At the r²SCAN level, the Chevrel-phase Mo₃S₄ (11-20) surface (S-terminated, with MoS beneath) shows a S surface-atom displacement along the outward normal, referenced to the slab center of 0.10 Å. At the r²SCAN level, the (001) surface of La2ZrS5 (Pnma) (ending in 3 S over S, Zr, La2S, La2S, Zr, S, 3 S and 2 S) shows a S surface-atom displacement along the outward normal, referenced to the slab center of 0.06 Å. At the r²SCAN level, the beta-silver metavanadate (0 1 0) surface (Cm, #8) (AgVO₃-terminated, with AgVO₃ beneath) shows a V surface-atom displacement along the outward normal, referenced to the slab center of 0.00 Å. According to r²SCAN, the β-boron trioxide (1 1 0) surface (BO-terminated, with O beneath) has a B surface-atom displacement along the outward normal, referenced to the slab center of -0.34 Å and an O surface-atom displacement along the outward normal, referenced to the slab center of -0.07 Å.